[r2SCAN + dilute-defect thermodynamics] Al3Pt2 (space group P-3m1, #164), Al-rich by 0.2 at.% (remark: this method missed its lab check on diffusion in compounds; a lower path may exist): Q_eff (Pt vacancy, ∥ c, 300 °C), formation plus migration = 3.60 eV, Ea = E_f + Em for diffusion along [001] mediated by Al antisite-vacancy pairs at 300 °C, effective value = 3.72 eV, Ea = E_f + Em for diffusion along [001] mediated by Pt antisite-vacancy pairs at 300 °C, effective value = 8.13 eV, Q2V,eff (∥ c, 300 °C), E_f,2V + Em,2V = 4.90 eV, effective diffusion activation energy, interstitial Pt, c direction, 300 °C, including formation and migration contributions = 5.88 eV
[PBEsol + dilute-defect thermodynamics] Pt2Si (space group I4/mmm, #139), Pt-rich by 0.2 at.% (remark: the same calculation in r2SCAN missed its lab check on diffusion in compounds): effective activation energy for Pt-vacancy-mediated diffusion in the basal plane at 300 °C (formation + migration) = 3.24 eV, in-plane (⟂ c) effective diffusion activation energy at 300 °C, divacancy mechanism, including formation and migration terms = 2.87 eV, Ea,eff(Pt_i, basal, 300 °C), formation + migration = 2.89 eV, Ea,eff(Si_i, basal, 300 °C), formation + migration = 5.29 eV